[r2SCAN] Cu2Ni5V in No. 139: bulk modulus = 213 GPa
[r2SCAN+rVV10] CeRbTe2 in No. 166: bulk modulus = 29 GPa
[r2SCAN] W2Ca2N5 in No. 12: bulk modulus = 133 GPa
[r2SCAN] Al3PdMg2 in No. 166: bulk modulus = 90 GPa
[r2SCAN] In2CaP2 in No. 194: bulk modulus = 60 GPa
[r2SCAN] DyBi3O6 in R-3: bulk modulus = 54 GPa
[r2SCAN+rVV10] wurtzite InP in P63mc: bulk modulus = 70 GPa; vs measured: InP (cubic, F-43m): bulk modulus = 71 GPa
[r2SCAN+rVV10] ScCaSb in No. 139: bulk modulus = 54 GPa